Calculated properties

According to DFT (r2SCAN), tetragonal TiFeCo6 (P4/mmm) has a width of the hyperbolic frequency range of 0.00 eV and an average interband contribution to Im(ε) in the 800–2500 nm range of 53.

At the DFT (r2SCAN) level, tetragonal ordered Mg0.625Zn0.375 (I4/mmm) shows a width of the hyperbolic frequency range of 0.00 eV and an average interband contribution to Im(ε) in the 800–2500 nm range of 59.

According to DFT (r2SCAN), orthorhombic Zr3Pd4Zn4 (Immm) has a width of the hyperbolic frequency range of 0.00 eV and an average interband contribution to Im(ε) in the 800–2500 nm range of 46.

According to DFT (r2SCAN), orthorhombic Sr2Pd3Zn5 (Ibam) has a width of the hyperbolic frequency range of 0.00 eV and an average interband contribution to Im(ε) in the 800–2500 nm range of 38.

According to DFT (r2SCAN), MgZr3Ru2 (P4/mmm) has a width of the hyperbolic frequency range of 0.00 eV and an average interband contribution to Im(ε) in the 800–2500 nm range of 39.

According to DFT (r2SCAN), monoclinic Ba2InGa2 (C2/c) has a width of the hyperbolic frequency range of 0.00 eV and an average interband contribution to Im(ε) in the 800–2500 nm range of 30.

According to DFT (r2SCAN), monoclinic NiAu2Ga2 (P21/m) has a width of the hyperbolic frequency range of 0.00 eV and an average interband contribution to Im(ε) in the 800–2500 nm range of 47.

At the r²SCAN+rVV10 level, tetragonal Sr3BiTe4 (I4/mmm) shows a width of the hyperbolic frequency range of 1.58 eV and an average interband contribution to Im(ε) in the 800–2500 nm range of 0.12.

At the DFT (r2SCAN) level, orthorhombic Ca3Ga8Al3 (Immm) shows a width of the hyperbolic frequency range of 0.00 eV and an average interband contribution to Im(ε) in the 800–2500 nm range of 43.

According to DFT (r2SCAN), SnSbO4 (I41md) has a width of the hyperbolic frequency range of 0.21 eV and an average interband contribution to Im(ε) in the 800–2500 nm range of 6.3.

At the DFT (r2SCAN) level, hexagonal SrPt3Ge2 (P63/mmc) shows a width of the hyperbolic frequency range of 1.35 eV and an average interband contribution to Im(ε) in the 800–2500 nm range of 16.

According to r²SCAN+rVV10, monoclinic ordered Ba2SeBr0.5Cl0.5 (P2/m) has a width of the hyperbolic frequency range of 0.00 eV and an average interband contribution to Im(ε) in the 800–2500 nm range of 0.72.

According to DFT (r2SCAN), hexagonal Hf4C2BiAs (P-6m2) has a width of the hyperbolic frequency range of 0.00 eV and an average interband contribution to Im(ε) in the 800–2500 nm range of 36.

According to DFT (r2SCAN), orthorhombic Fe3Co (Pmma) has a width of the hyperbolic frequency range of 0.00 eV and an average interband contribution to Im(ε) in the 800–2500 nm range of 26.

According to DFT (r2SCAN), tetragonal LaZrRh2 (P4/mmm) has a width of the hyperbolic frequency range of 0.00 eV and an average interband contribution to Im(ε) in the 800–2500 nm range of 36.

At the DFT (r2SCAN) level, Sc2Zn2In (Cmmm) shows a width of the hyperbolic frequency range of 0.00 eV and an average interband contribution to Im(ε) in the 800–2500 nm range of 23.